{"compound": "IrY3O6", "space_group": "R-3", "method": "G₀W₀@r²SCAN (with r²SCAN's spin-orbit coupling added)", "calculated minimum direct band gap (G0W0+SOC) [eV]": 3.85, "calculated energy difference between the lowest direct and fundamental quasiparticle gaps (G₀W₀ including spin–orbit coupling) [eV]": 0.00}
{"compound": "In2BaO4", "space_group": "P21/c", "method": "G₀W₀@r²SCAN (with r²SCAN's spin-orbit coupling added)", "calculated minimum direct band gap (G0W0+SOC) [eV]": 3.09, "calculated energy difference between the lowest direct and fundamental quasiparticle gaps (G₀W₀ including spin–orbit coupling) [eV]": 0.00}